First-principles data

Sc2Ni in Fd-3m, (110) surface plane, Ni termination above 2 Sc / r2SCAN meta-GGA / workfunction 3.3 eV
YCo3 in R-3m, (0001) surface plane, a half layer of Co termination above Y / r2SCAN meta-GGA / workfunction 2.8 eV